DFT results

wurtzite MgTe [P63mc], -3.6% biaxial strain in the (0001) plane by PBEsol => lowest optical phonon at the zone centre (negative if imaginary) 31.00 cm⁻¹, mean electronic relative permittivity 5.648
Fe14CoNi [Cmmm], -1% equibiaxial strain in (001) by PBEsol => net magnetic moment 2.16 μB/atom
GaAlSb2 [R3m] by HSE06@PBE => calculated smallest direct gap 0.618 eV
Cd2Zn5S6Se [R3m] by PBE => mean electron effective mass 0.13 m_e
InAlP2 [P-4m2], -1% equibiaxial strain in (001) by PET-OMAD-S (machine-learned potential) => volume 22.6 Å³/atom
InGa3Al2P6 [P3m1] by TPSS => formation energy -0.43 eV/atom
ZrI4 [P-43m], +2% equibiaxial strain in (001) by rev-vdW-DF2 (remark: doubtful) => strain normal to the (001) plane -1.378 %
GeSSe [C2] by TPSS (remark: doubtful) => density of states within about 0.4 eV of the Fermi level 0.204 states/eV per atom
MoSbBr [P-6m2], at 2 GPa by PBE+D3(BJ) => volume 20.8 Å³/atom
Li2BC2 [I4/mmm] by PBEsol (remark: doubtful: the cell is unstable against strain in DFT) => elastic constant C11 17.61 GPa, elastic constant C12 121.8 GPa, elastic constant C13 34.70 GPa, elastic constant C33 244.9 GPa, elastic constant C44 7.94 GPa
SnSi4C5 [I-4m2] by PET-OMat-S (machine-learned potential) => elastic constant C44 183.0 GPa
CaMgSi [P4/nmm], on the lattice of BaMgSi by PBEsol => elastic constant C44 24.71 GPa, Poisson's ratio (Hill average) 0.126, longitudinal speed of sound in a polycrystal 5.173 km/s, transverse speed of sound in a polycrystal 3.383 km/s, elastic Debye temperature 366.9 K
HfMoS4, sheet, on the lattice of WMoS4 by PBE => density of states within about 0.2 eV of the Fermi level 0.489 states/eV per atom
Pd2CuSn [Pmm2] by vdW-DF-cx => volume 15.4 Å³/atom
W4S7Se [P3m1] by PBE+D3(BJ) => calculated smallest direct gap 1.391 eV
Ca3CoNb2O9 [P1] by PBE+U => volume 12.7 Å³/atom
hcp Ca, hcp (A3) input geometry by PET-OMat-S (machine-learned potential) => energy relative to the fcc structure 9.20 meV/atom
GaSb3SeTe5 [Pm] by LDA => volume 28.7 Å³/atom
Mo4SSe7 [P3m1] by GLLB-SC => hole mass (harmonic mean over directions) 1.117 m_e
SnWS2Se2 [P3m1] by rVV10 (remark: without LO-TO splitting) => highest zone-center phonon frequency 328 cm-1
BeZn3S4 [P3m1] by PET-OMat-S (machine-learned potential) => volume 18.8 Å³/atom
Ca2SeSO6 [Pmn21], +2.4% biaxial strain in the (001) plane by HSE06@PBE => calculated band gap 5.79 eV
KCuTiN2 [P-4m2], +0.5% biaxial strain in the (001) plane by PET-OMAD-S (machine-learned potential) => lowest optical phonon at the zone centre (negative if imaginary) 84.03 cm⁻¹
CdB4Sn [Pmmm] by PBEsol => density of states within about 0.2 eV of the Fermi level 0.249 states/eV per atom